First-principles data

IrRhPt₁₀ (space group I4/mmm, no. 139), external pressure of 1.5 GPa / LDA (VWN) / calculated energy gap 0.0 eV
Ta₃NbV₂C₆ (space group P3m1, no. 156) / HSE06 / calculated energy gap 0.0 eV
K₂TaNbO₆ (space group R3, no. 146) / DD-r2SCANH / calculated energy gap 7.1 eV [lab value: KTa0.5Nb0.5O3 (alloy): band gap = 3.6 eV]
Sc₃PdAg₂ (space group P4/mmm, no. 123) / HSE06 / calculated energy gap 0.0 eV
Ti₂NiAu (space group P4mm, no. 99), biaxially strained by +1.2% in the (100) plane / r²SCAN / calculated energy gap 0.0 eV
Ba₄Te₃S (space group Pm3̄m, no. 221) / LDA / calculated energy gap 1.5 eV
Al₄PAs₂Sb (space group I4̄2m, no. 121), uniaxial ε_[100] = +3%, ε_⊥ = 0 / DD-RSH-CAM / calculated energy gap 1.7 eV
MgCu₃B (space group Pm3̄m, no. 221), at the lattice parameters of MgNi₃B / HSE06 / calculated energy gap 0.0 eV
Pb₄SnS₄Se (space group R3̄m, no. 166) / HSE06 / calculated energy gap 0.6 eV
SiGe4C (space group P3m1), at 6 GPa / GFN1-xTB (tight binding) / calculated energy gap 0.0 eV
RuPt₅ (space group Cmmm, no. 65), at the lattice parameters of RuIr₅ / PBEsol / calculated energy gap 0.0 eV
LaScZn₂ (space group P4/mmm, no. 123) / BEEF-vdW / calculated energy gap 0.0 eV